Computed values

Crystal & Symmetry & Functional & Remark & Result \\
\hline
Hf2Mn3Ni & #166 & DFT-r2SCAN & - & V/N 15 Å^3/atom \\
NiB(010) [Cmcm]/ZrSi2(010) [Cmcm] junction & - & r2SCAN+rVV10 & - & W_sep 2.94 J m-2; shortest film–substrate distance 2.36 Å; contact potential difference (CPD) 1.24 eV \\
Au(111) [Fm-3m] contact to NaO(10-10) [P-62m] & - & r2SCAN+rVV10 with HSE06 band edges & this method failed a lab check: a barrier's change between two metals on one substrate & n-type Schottky barrier 2.55 eV; p-type Schottky barrier 1.43 eV \\
2D heterostructure MoTeS/ZrSSe & - & HSE06 with r2SCAN's spin-orbit shift & - & computed band gap E_g of ZrSSe 1.38 eV; computed band gap E_g of MoTeS 1.49 eV \\
Fm-3m Pd(100) on P-31m Ta2N(0001), fit 4 & - & r2SCAN+rVV10 & - & W_sep 6.04 J m-2; shortest film–substrate distance 2.55 Å; contact potential difference (CPD) 0.289 eV \\
Ag2SO4(011) [Fddd]/InP(110) [F-43m] junction & - & r2SCAN+rVV10 & - & W_sep 1.16 J m-2; shortest film–substrate distance 2.19 Å; interface dipole -0.0620 eV \\
Ba3P4(010) [Fdd2]/ZnO(11-20) [P6_3mc] junction & - & r2SCAN+rVV10 & - & W_sep 0.938 J m-2; shortest film–substrate distance 2.34 Å; interface dipole -1.52 eV \\
RbHoS2(10-14) [R-3m]/ZrSiO4(110) [I4_1/amd] & - & r2SCAN+rVV10 with HSE06 band edges & 4f levels left out & valence-band offset (RbHoS2 minus ZrSiO4) 3.10 eV; conduction-band offset (RbHoS2 minus ZrSiO4) -0.230 eV \\
Zr3GeO8(001) [I-42m]/CaO2(001) [I4/mmm] & - & r2SCAN+rVV10 with HSE06 band edges & - & valence-band offset (Zr3GeO8 minus CaO2) -1.80 eV; conduction-band offset (Zr3GeO8 minus CaO2) -1.19 eV \\
In(101) on La2SiO5(100) (X1 oxyorthosilicate structure) & - & r2SCAN+rVV10 with HSE06 band edges & - & n-type Schottky barrier 2.27 eV \\
2D heterostructure CdCl2/HfS3 & - & r2SCAN+rVV10 with HSE06 band edges & - & conduction-band offset (CdCl2 minus HfS3) 1.07 eV \\
CaIn2P2(0001) [P6_3/mmc]/YF3(101) [Pnma] & - & r2SCAN+rVV10 with HSE06 band edges & - & valence-band offset (CaIn2P2 minus YF3) 6.95 eV; conduction-band offset (CaIn2P2 minus YF3) -2.22 eV \\